First-principles data

compound & space group & system & functional & result \\
\hline
ZnScPdNi & #216 & - & HSE & E$_{form}$ -0.7 eV atom⁻¹ \\
InGa$_2$AlAs$_4$ & #111 & - & PET-MAD-S 1.6 (machine-learned potential) & E$_{form}$ -0.5 eV atom⁻¹ \\
rhombohedral NaSc₂NbO₆ & No. 146 & - & HSE & theoretical min. direct gap 5.501 eV; median of the optical transition energies 9.858 eV \\
CrFCl$_2$ & #71 & biaxial ε$_∥$ = -1%, (001) plane & SCAN & directional harmonic mean hole mass ⟨1/m$_h$*⟩⁻¹ 1.877 m_0; largest atomic spin magnetic moment 2.864 μB \\